1. LaMg9Y2 [R-3m, #166]: r2SCAN meta-GGA La 5d contribution to N(EF) in states per eV per La atom 1.49, La 4f contribution to N(EF) in states per eV per La atom 0.13, Y 4d contribution to N(EF) in states per eV per Y atom 2.04